First-principles data

* (100) Cd6SSe4Te surface (No. 5), 19.4 Å slab: r2SCAN+SOC (remark: doubtful: it includes the strain energy of another functional's geometry) surface energy σ 0.36 J/m^2
* (110) HfTiPdCu surface (No. 99), 9.1 Å slab: PBEsol surface energy σ 1.87 J/m^2
* TaNbC (P3m1), (11-20) surface, 6.2 Å film: MS-B86bl (remark: doubtful: it includes the strain energy of another functional's geometry) surface energy σ 3.40 J/m^2
* ReB2-type RuB2 (P63/mmc), (10-10) surface, 5.0 Å film: LDA (remark: doubtful: it includes the strain energy of another functional's geometry) surface energy σ 2.66 J/m^2
* (010) BaAuSbTe3 surface (No. 11), 6.7 Å slab: HSE06 surface energy σ 0.31 J/m^2
* InBi (P4/nmm), (101) surface, 6.9 Å film: HSE06 (remark: doubtful: it includes the strain energy of another functional's geometry) surface energy σ 0.26 J/m^2
* Sn4SbAs2 (I-42m), (101) surface, 15.7 Å film: r2SCAN+D3(BJ) surface energy σ 0.55 J/m^2
* TaCo4Ga3 (I4/mmm), (100) surface, 8.2 Å film: HSE06 (remark: doubtful: it includes the strain energy of another functional's geometry) surface energy σ 1.61 J/m^2
* Sc4PdGa3 (P4/mmm), (110) surface, 11.7 Å film: GAM (remark: doubtful: it includes the strain energy of another functional's geometry) surface energy σ 1.43 J/m^2
* (110) Ti3GeC surface (No. 63), 6.0 Å slab: PBEsol surface energy σ 2.70 J/m^2
* (101) L10 VIr surface (No. 123), 13.1 Å slab: PBEsol surface energy σ 2.54 J/m^2
* (11-20) CaPtGa surface (No. 187), 10.7 Å slab: MS-PBEl (remark: doubtful: it includes the strain energy of another functional's geometry) surface energy σ 1.08 J/m^2
* (11-20) In2Ga2BAs5 surface (No. 160), 6.0 Å slab: r²SCAN surface energy σ 0.44 J/m^2
* (100) CaAg2GeS4 surface (No. 23), 16.9 Å slab: r2SCAN+D3(BJ) surface energy σ 0.42 J/m^2
* (11-20) Mg2NiO3 surface (No. 164), 7.5 Å slab: rigid-ion Morse (force field) surface energy σ 2.03 J/m^2
* (010) CaHOF surface (No. 31), 11.1 Å slab: r2SCAN+rVV10 surface energy σ 0.65 J/m^2
* (100) Ni2AuIn2 surface (No. 127), 6.9 Å slab: PBEsol surface energy σ 1.56 J/m^2
* (110) YWC2 surface (No. 62), 7.2 Å slab: WC (remark: doubtful: it includes the strain energy of another functional's geometry) surface energy σ 2.69 J/m^2
* BaZnAl3 (I-4m2), (100) surface, 6.7 Å film: r²SCAN surface energy σ 0.89 J/m^2
* (10-10) LaPdGa surface (No. 189), 18.6 Å slab: MS-B86bl (remark: doubtful: it includes the strain energy of another functional's geometry) surface energy σ 1.06 J/m^2
* (010) Sr2Zn3O5 surface (No. 71), 6.3 Å slab: vdW-DF3-opt1 (remark: doubtful: it includes the strain energy of another functional's geometry) surface energy σ 0.92 J/m^2
* (110) RhNi4Cu4 surface (No. 139), 10.7 Å slab: WC (remark: doubtful: it includes the strain energy of another functional's geometry) surface energy σ 2.35 J/m^2
* (100) Sr2HgAsSb surface (No. 36), 9.2 Å slab: optB86b-vdW (remark: doubtful: it includes the strain energy of another functional's geometry) surface energy σ 0.77 J/m^2
* (111) Sc6Sn2O surface (No. 225), 20.5 Å slab: HSE06 (remark: doubtful: it includes the strain energy of another functional's geometry) surface energy σ 1.12 J/m^2
* (110) Ti4MnRh3 surface (No. 123), 8.4 Å slab: PBEsol surface energy σ 2.35 J/m^2
* (100) TiMo6 surface (No. 69), 7.8 Å slab: GAM (remark: doubtful: it includes the strain energy of another functional's geometry) surface energy σ 3.75 J/m^2
* (110) Ta3W4Mo surface (No. 123), 6.8 Å slab: EAM (force field) surface energy σ 2.24 J/m^2
* Sb4Se3Te3 (Immm), (001) surface, 10.8 Å film: PBEsol surface energy σ 0.23 J/m^2
* CeFe2P2 (I4/mmm), (100) surface, 7.6 Å film: PBEsol surface energy σ 1.95 J/m^2
* NbNiSi (P4/nmm), (100) surface, 7.1 Å film: HSE06 (remark: doubtful: it includes the strain energy of another functional's geometry) surface energy σ 2.89 J/m^2
* CdHgSeTe (Pmc21), (010) surface, 7.7 Å film: LDA (remark: doubtful: it includes the strain energy of another functional's geometry) surface energy σ 0.29 J/m^2
* SrRhAuGa2 (P4/nmm), (110) surface, 4.4 Å film: PET-MAD-S 1.6 (machine-learned potential) surface energy σ 1.07 J/m^2